Computed values

We ran TPSS on an indium dopant on a gallium site (In_Ga) in Mg₅GaSn (P4/mmm, #123) (1 in every 8 substituted) (remark: doubtful: it includes the strain energy of another functional's geometry) and found that its substitution energy E_sub is 0.45 eV.
When a germanium dopant on an aluminum site (Ge_Al) in YIrAl₄Si₂ (P4/mmm, #123) (1 in every 16 substituted) is calculated with PBEsol, the substitution energy E_sub is 0.82 eV.
When As substituting for Ge in Si2GeSn (P-3m1) (1 in 8) is calculated with vdW-DF3-opt1 (remark: doubtful: it includes the strain energy of another functional's geometry), the substitution energy E_sub is 0.48 eV.
We ran LDA on a scandium dopant on a plutonium site (Sc_Pu) in PuPd₅Al₂ (C2/m, #12) (1 in every 4 substituted) (remark: doubtful: it includes the strain energy of another functional's geometry) and found that its substitution energy E_sub is -1.42 eV.